Computed values

crystal, system, theory, remark, "O K-edge XANES onset shift (same atom, with defect minus without) [eV]", "O K-edge XANES centroid shift (same atom, with defect minus without) [eV]"
amorphous InGaZnO4 quenched at 3 K/ps, "O atom (neighbours Zn at 1.99 Å (which has 4 O), Zn at 2.00 Å (4 O), Ga at 2.06 Å (5 O), In at 2.25 Å (5 O); 2.3 Å from the defect) at an O vacancy (charge +2; the missing O was bonded to 1 In, 1 Ga and 2 Zn; nearest metals Zn at 1.8 Å, Zn at 1.8 Å, Ga at 2.7 Å, In at 3.0 Å and Zn at 3.0 Å)", r2SCAN with a full core hole, such values missed their lab check; a learned potential made the glass; includes a lasting rearrangement of the glass, -0.05, -0.20